Simulation summary

PET-MAD-S 1.6 (machine-learned potential) predicts that ordered Sn<sub>1.5</sub>Ge<sub>1.5</sub>N<sub>4</sub> [Pm, no. 6] (+3% biaxial strain in (001), no Poisson relaxation) has a ΔE vs. the undeformed cell of 21.85 meV per atom and a ⟨σ<sub>∥</sub>⟩ (tension positive) of 7.959 GPa. PBE predicts that a nanosheet of Bi<sub>3</sub>SbTe<sub>6</sub> (uniaxial Δa/a<sub>0</sub> = -1.2%, with a the shortest lattice vector) has a ΔE vs. the undeformed cell of 0.869 meV per atom and an in-plane uniaxial stress (+ tensile, − compressive) of -0.642 N/m. PET-OMAD-S (machine-learned potential) gives Zr<sub>5</sub>CuSn<sub>3</sub> [P6<sub>3</sub>/mcm, no. 193] (uniaxial strain ∥ [11-20]: -3%, transverse dimensions constant) a ΔE vs. the undeformed cell of 12.64 meV per atom and a σ<sub>uniaxial</sub> (tensile > 0) of -6.885 GPa. MACE-MPA-0 (machine-learned potential) predicts that Ba<sub>2</sub>ScGaO<sub>4</sub>F<sub>2</sub> [I4/mmm, no. 139] ((110) in-plane biaxial strain of -0.5%) has a ΔE vs. the undeformed cell of 0.354 meV per atom and a ⟨σ<sub>∥</sub>⟩ (tension positive) of -0.807 GPa.